[HSE06] α-NaFeO2-type KBiSe2: assured HSE06 conduction-band complexity factor = 1.6, assured HSE06 electron DOS effective mass = 0.32 m_0, HSE06 minimum same-k energy spacing from the lowest conduction band to the next near the conduction band minimum (up to 5 eV) = 1.71 eV, average effective mass of the heavier carrier (HSE06) = 1.44 m_0